Calculated properties

the aqueous cleavage of the Si-O bond of Si(OH)2-O in the ring Si(OH)2O(SiH2O)3 (a cluster model of SiO2) by HF with H3PO4 (3 extra explicit H2O, [preassociated etchant] = 1 M, associative mechanism) was studied in ωB97M-V/SMD//B3LYP-D4 (remark: this method missed its lab check), where its reactant complex (RC) electronic energy relative to infinitely separated reactants equals -45.6 kJ/mol, its electronic energy of the first transition state (Si–F bond formation with hydrogen transfer) with respect to the isolated reactants equals -20.7 kJ/mol, its electronic energy of the intermediate (IM, adduct) relative to the separated-reactant asymptote equals -36.3 kJ/mol, its electronic energy of TS2 (Si-O bond cleavage and H transfer) relative to the separated reactants equals -24.7 kJ/mol and its electronic energy of the product complex relative to the isolated reactants equals -58.1 kJ/mol.
Si-O bond breaking by HF(aq) in SiO₂ modeled as a SiF₃-OSiH₃ cluster (1 explicit waters beyond the reactants, c(etchant) = 1 mol/L, associative) was studied in ωB97M-V/SMD//B3LYP-D4 (remark: this method missed its lab check), where its reactant complex (RC) electronic energy relative to infinitely separated reactants equals -21.6 kJ/mol, its electronic energy of the first transition state (Si–F bond formation with hydrogen transfer) with respect to the isolated reactants equals -13.5 kJ/mol, its electronic energy of the first intermediate (adduct) relative to the separated reactants equals -28.2 kJ/mol, its electronic energy of the hydrogen-transfer transition state (TS2) referenced to the infinitely separated reactants equals 6.6 kJ/mol and its electronic energy of the product complex relative to the isolated reactants equals -30.7 kJ/mol.